## H grain boundary diffusion along the Σ9 (114)[1-10] symmetric tilt boundary in fcc Ir
r²SCAN results
remark: this method missed its lab check
segregation energy from its most stable site in bulk Ir (negative if bound): -0.80 eV